At the r2SCAN+rVV10 level, an adatom of Cu on free-standing monolayer 2H-MoS2 (remark: such values missed their lab check) shows an ε(+1/0) − E_v of 1.21 eV, an E_c − ε(+1/0) of 0.55 eV and a position of the +1/0 defect transition level relative to E_vac of -4.95 eV.
At the DFT-HSE06 level, Gd_C in 3C-SiC (remark: a less sure level; may be too deep; a lower state may be missing; a charge may not be stable; not checked against measurements; 4f levels left out) shows an ε(+1/0) − E_v of 1.82 eV and an E_c − ε(+1/0) of 0.41 eV.
At the HISS level, Ge_N in beta-Si3N4 (N site type: 3 × Si at mean 1.74 Å, spin polarization 0 μB at q = +3 and 1 μB at q = +2, metastable minimum used for q = +2) (remark: it has rearranged away from the named sites; one charge is never the lowest (negative U); this method missed its lab check) shows an ε(+3/+2) − E_v of 1.45 eV and an E_c − ε(+3/+2) of 5.17 eV.
At the DFT-r2SCAN level, Vac_Zr in ZrHfO4 (space group Pc) (μ_tot(q = -2) = 0 μB, μ_tot(q = -3) = 1 μB, q = -3 in a metastable atomic configuration) (remark: one charge is never the lowest (negative U); this method missed its lab check) shows an ε(-2/-3) − E_v of 1.20 eV and an E_c − ε(-2/-3) of 3.27 eV.
According to r2SCAN with HSE06 band edges, Ta_In in Al7InN8 (space group Cm) (ordered alloy) (remark: spin-orbit coupling matters here, and is left out; less sure for a partly filled d or f shell; the host's gap may be too narrow) has an ε(+2/+1) − E_v of 3.47 eV, an E_c − ε(+2/+1) of 1.06 eV, an ε(+1/0) − E_v of 4.19 eV and an E_c − ε(+1/0) of 0.34 eV.
According to HSE06 + a hydrogenic model with r2SCAN's band mass, Ta_Ga in GaInZnO4 (space group R3m) (remark: spin-orbit coupling matters here, and is left out; less sure for a partly filled d or f shell; the host's gap may be too narrow) has an ε(+2/+1) − E_v of 2.93 eV, an E_c − ε(+2/+1) of 0.11 eV, an ε(+1/0) − E_v of 3.01 eV and an E_c − ε(+1/0) of 0.03 eV.
According to DFT-r2SCAN, S_O in monoclinic HfO2 (space group P2_1/c) (O site type: 3 × Hf at mean 2.08 Å, spin polarization 0 μB at q = +2 and 1 μB at q = +1) (remark: it has rearranged away from the named sites; one charge is never the lowest (negative U); this method missed its lab check) has an ε(+2/+1) − E_v of 1.57 eV and an E_c − ε(+2/+1) of 3.01 eV.
Experiment gives Si (Fd-3m) a defect level above the valence band of 0.62 eV (for Nb, donor, interstitial) and a defect level below the conduction band of 0.62 eV (single crystal, for Nb, donor, interstitial, DLTS). At the DFT-r2SCAN level, Nb_i in c-Si (total magnetic moment 2 μB for q = +1 and 1 μB for q = 0) (remark: this method missed its lab check) shows an ε(+1/0) − E_v of 0.32 eV and an E_c − ε(+1/0) of 0.45 eV.
According to DD-RSH-CAM, Co_Ge in zinc-blende GeSi (remark: less sure for a partly filled d or f shell; this method missed its lab check) has an ε(0/-1) − E_v of 0.56 eV and an E_c − ε(0/-1) of 0.45 eV.
At the DFT-HSE06 level, As on O's site in alpha-quartz SiO2 (space group P3221) (remark: the host's gap may be too narrow; not checked against measurements) shows an ε(+3/+2) − E_v of 1.24 eV, an E_c − ε(+3/+2) of 6.59 eV, an ε(+2/+1) − E_v of 2.21 eV, an E_c − ε(+2/+1) of 5.62 eV, an ε(+1/0) − E_v of 2.55 eV and an E_c − ε(+1/0) of 5.27 eV.
At the DFT-HSE06 level, Bi on W's site in 2H-WS2 (space group P63/mmc) (remark: not converged with the cell's size; spin-orbit coupling matters here, and is left out; a lower state may be missing; this method missed its lab check) shows an ε(0/-1) − E_v of 0.28 eV and an E_c − ε(0/-1) of 1.31 eV.
At the G0W0@r2SCAN + r2SCAN+rVV10 relaxation energies level, Mg on W's site in 2H-WSe2 (space group P63/mmc) (remark: not converged with the cell's size; not checked against measurements) shows an ε(0/-1) − E_v of 0.34 eV.
According to HISS, Co_i in sapphire (Al2O3) (μ_tot(q = +3) = 2 μB, μ_tot(q = +2) = 3 μB, q = +3 in a metastable atomic configuration) (remark: a lower electronic state was found; this method missed its lab check) has an ε(+3/+2) − E_v of 1.38 eV and an E_c − ε(+3/+2) of 8.07 eV.
According to DD-RSH-CAM, Ag_i in wurtzite AlN (remark: a lower state may be missing; less sure for a partly filled d or f shell; this method missed its lab check) has an ε(+2/+1) − E_v of 0.93 eV and an E_c − ε(+2/+1) of 5.47 eV.
According to DD-RSH-CAM, Ru_i in baddeleyite (ZrO2) (remark: a lower state may be missing; less sure for a partly filled d or f shell; this method missed its lab check) has an ε(+1/0) − E_v of 4.58 eV, an E_c − ε(+1/0) of 1.70 eV, an ε(0/-2) − E_v of 5.47 eV and an E_c − ε(0/-2) of 0.82 eV.
According to r2SCAN with HSE06 band edges, Si_F in rutile MgF2 (remark: a charge may not be stable; an unsure finite-size correction; the host's gap may be too narrow) has an ε(-2/-3) − E_v of 9.31 eV and an E_c − ε(-2/-3) of 0.16 eV.
According to DFT-r2SCAN, Ge on La's site in hexagonal La2O3 (space group P-3m1) (in its lowest form at each charge) (remark: not checked against measurements) has an ε(-1/-3) − E_v of 3.77 eV, a d(E_T − E_V)/dp, -1/-3 level of 31 meV/GPa and a pressure coefficient of E_C − ε(-1/-3) of -29 meV/GPa.
At the DFT-HSE06 level, the N_O–F_O pair in β-Ga2O3 (lowest formation energy configuration for each q) (remark: its two charges lie on unlike sites or axes; not checked against measurements) shows an ε(+1/0) − E_v of 1.81 eV, a d(E_T − E_V)/dp, +1/0 level of 4 meV/GPa and a pressure coefficient of E_C − ε(+1/0) of 42 meV/GPa.
At the rev-vdW-DF2 level, a vacancy of S beside a vacancy of S in the same plane in free-standing monolayer 1T-ZrS2 (remark: a shallow level, mostly set by the cell's size; depends on the cell's size; such values missed their lab check) shows an ε(+1/0) − E_v of 0.93 eV, an E_c − ε(+1/0) of 0.21 eV and a position of the +1/0 defect transition level relative to E_vac of -5.67 eV.
At the DFT-HSE06 level, B_Te in rhombohedral Bi2Te3 (space group R-3m) (Wyckoff 6c, local environment 3 × Bi and 2 × Te, avg. neighbor distance 3.36 Å) (remark: spin-orbit coupling matters here, and is left out; this method missed its lab check) shows an ε(+3/-1) − E_v of 0.36 eV and an E_c − ε(+3/-1) of 0.48 eV.
At the DFT-HSE06 level, substitutional Ga on the Se site in freestanding 2H-MoSe2 monolayer (remark: such values missed their lab check) shows an ε(+1/0) − E_v of 0.34 eV, an E_c − ε(+1/0) of 1.63 eV, a position of the +1/0 defect transition level relative to E_vac of -5.38 eV, an ε(0/-1) − E_v of 1.13 eV, an E_c − ε(0/-1) of 0.85 eV and a position of the 0/-1 defect transition level relative to E_vac of -4.59 eV.
According to DFT-HSE06, Pd on Ti's site in rutile TiO2 (space group P42/mnm) (remark: less sure for a partly filled d or f shell; a charge may not be stable; the host's gap is unsure) has an ε(0/-1) − E_v of 1.91 eV, an E_c − ε(0/-1) of 1.50 eV, an ε(-1/-2) − E_v of 2.12 eV and an E_c − ε(-1/-2) of 1.29 eV.
At the HSE06 on r2SCAN geometries level, an extra Cu atom in amorphous Ta3N5 (mean over cells' lowest sites) (remark: not checked against measurements; a learned potential made the glass) shows an ε(+2/+1) − E_v of 0.88 eV.
According to DFT-HSE06, the H_i–B_C pair in cubic diamond (C) (lowest formation energy configuration for each q) (remark: the pair may not be bound) has an ε(0/-1) − E_v of 4.32 eV, a d(E_T − E_V)/dp, 0/-1 level of 15 meV/GPa and a pressure coefficient of E_C − ε(0/-1) of -10 meV/GPa.